First-principles data

[r2SCAN ΔSCF on r2SCAN+rVV10 geometries] amorphous SiO2 with 4.1 OH per nm², C atom (in C4H12N, which has no bond to the surface; bonded to 3 H and C; one of 3 alike) of reacted tBuNH2 (turned into C4H12N (with H from the slab, with no bond to the surface)), coverage 0.69 per nm² (remark: its lab check passed, but had no case like this; one small patch, and a learned potential made the glass; the surface is metastable, as it has a lower form; other products may be lower): core-level C 1s binding energy (from the vacuum level of the adsorbate-free surface, calibrated to one measured line) = 290.75 eV
[HSE06 ΔSCF on r2SCAN+rVV10 geometries] amorphous InGaZnO4 with a surface OH density of 6.9 nm⁻², surface In atom (bonded to 4 O; 4.3 Å below the adsorbate-free surface's top heavy atom) beside the adsorbed product of the step O-H* + O-GaMe2* → (O)2GaMe* + CH4 (earlier: GaMe3 binds at O-H and loses Me as CH4), coverage 0.86 per nm² (remark: its lab check passed, but had no case like this; one small patch, and a learned potential made the glass; the surface is metastable, as it has a lower form; its calibration, in a metal, may not carry over; the product may have lower forms): core-level In 3d5/2 binding energy (from the vacuum level of the adsorbate-free surface, calibrated to one measured line) = 449.40 eV
[r2SCAN] baddeleyite-type hafnia, titanium at an interstitial site (Ti_i), net spin 0 μB at charge +4 and 1 μB at charge +3 (remark: the host also self-traps holes; such barriers missed their lab check, and real ones can be far lower): classical capture barrier from the configuration-coordinate curves (hole capture at charge +3) = 0.04 eV, Marcus capture barrier (hole capture at charge +3) = 0.04 eV